DFT results

At the r²SCAN+rVV10//rev-vdW-DF2 level, the reaction Co(iPr-amd)* → Co* + iPr-amd* on Al/Co-terminated CoAl(110) (iPr-amd: N,N'-diisopropylacetamidinate) (remark: this method puts whole depositions too far uphill; the energy of spin polarization is rev-vdW-DF2's; the program warned about an electronic state; the slab's lower magnetic state isn't used) shows an energy of reaction with all species adsorbed separately of 0.14 eV.
According to r²SCAN+rVV10 on rescaled rev-vdW-DF2 geometries, substitutional C on one Si site 3.0 Å below the Si-terminated NiSi2(111) surface (C relaxes off the site) (remark: the same calculation in rev-vdW-DF2 missed its lab check on pure metals; a whole plane shifted sideways, so it may depend on the slab's size; reference state: a whole plane shifted sideways, so it may depend on the slab's size) has a segregation energy E_seg with respect to the same type of site at a depth of 4.6 Å (negative if this site is favoured) of -0.04 eV.
According to RPBE on rescaled r²SCAN geometries (VASP), Si on Ru's site at the intrinsic stacking fault on (111) in Ru (Fm-3m) (remark: not checked against measurements; the reference site may not be converged) has a segregation energy at the site closest to the fault plane (negative = bound) of 0.253 eV and an E_seg at the most stable site near the fault, negative for binding of -0.044 eV.
At the ωB97M-V/SMD//B3LYP-D4 with no outer waters level, aqueous [B(H2PO4)(OH)2] (trigonal planar, singlet, ligand bound by 1 phosphoryl O, protonated at phosphoryl O ×2; ligand, in any protonation state: phosphate) shows an E(HOMO) of -11.599 eV, an E(LUMO) (may correspond to a diffuse state) of 0.562 eV, a ΔE_solv (continuum model) of -84.7 kJ/mol and a dipole moment of 8.04 D.
According to HSE06 on r²SCAN+rVV10 geometries, a 3-layer stack of MoS2 in AbA BcB AbA stacking (sites lettered from the bottom, anions in capitals, in an applied vertical field D/ε0, positive upward, atoms held fixed) (remark: not checked against measurements) has an electronic polarizability per area α⊥/ε_0 (from the slope of the potential step versus applied field) of 15.21 Å.
At the HSE06 ΔSCF on r²SCAN geometries level, an O atom (neighbours Ga at 1.87 Å (which has 4 O), Zn at 2.07 Å (3 O), Zn at 2.09 Å (4 O), Zn at 2.14 Å (5 O); 3.24 Å from the defect) at interstitial H (charge -1; as H on metal; nearest metals Zn at 1.7 Å, In at 1.8 Å, Zn at 2.9 Å, Ga at 3.2 Å and In at 3.4 Å) in amorphous InGaZnO4 (cooled at 270 K/ps) (remark: not checked against measurements; a learned potential made the glass; usually not the lowest form at this charge; includes a lasting rearrangement of the glass; without the cell's charged background, about 0.2 eV higher per unit of positive charge) shows an O 1s binding energy relative to the average for oxygen in the defect-free film of 0.17 eV.
At the ωB97M-V//ωB97X-D3(BJ) level, the gas-phase ion-pair formation e⁻ + TiMeCl3 → TiCl3⁻ + CH3⁺ + e⁻ (remark: not checked against measurements; unsure, as CCSD(T) disagrees) shows a 0 K thermochemical threshold energy of 9.67 eV.
At the rev-vdW-DF2 level, BH2N(C(CH3)(NCH(CH3)2))(CH(CH3)2)* on Cu(111) shows a smallest bond length between B of the adsorbate and Cu of the surface of 2.17 Å, a smallest bond length between H of the adsorbate and Cu of the surface of 1.77 Å, a smallest bond length between N of the adsorbate and Cu of the surface of 2.08 Å, a largest B-H bond length inside the adsorbate of 1.26 Å, an intra-adsorbate B–N bond length of 1.49 Å and a largest N-C bond length inside the adsorbate of 1.50 Å.